First-principles data

r2SCAN+rVV10 predicts that a surface Sn atom (bonded to 5 O, and to N of the adsorbate; 1.9 Å below the adsorbate-free surface's top heavy atom) beside the adsorbed product of the step OH* + N2H4 → NHNH2* + H2O on hydroxylated rutile SnO2(110), with 4.7 terminal OH and 4.7 bridging OH per nm² (coverage 0.78 per nm²) (remark: the product may have lower forms) has a shortest Sn-O bond distance of 2.07 Å, a largest bond length d(Sn–O) of 2.11 Å and a d(Sn–N_ads) of 2.11 Å.